First-principles data

boundary diffusion of Sn in hcp Ru along the (11-22)[1-100] symmetric tilt boundary | r2SCAN (remark: this method missed its lab check) | migration energy of the substitutional tin–ruthenium vacancy complex along [1-100] 2.23 eV | migration energy of the substitutional tin–ruthenium vacancy complex along [11-2-3] 1.83 eV